Task: estimate the DFT (r2SCAN) result for monoclinic LuCd8S9 (Cm) (close pair).
Answer: d_min(Lu–Lu) 4.209 angstrom

Task: estimate the hybrid DFT (HSE06) result for LuIn8As9 (Cm) (close pair).
Answer: d_min(Lu–Lu) 4.329 angstrom

Task: estimate the DFT (PBEsol) result for monoclinic Sr5LuO12 (Cm) (close pair).
Answer: d_min(Lu–Lu) 2.991 angstrom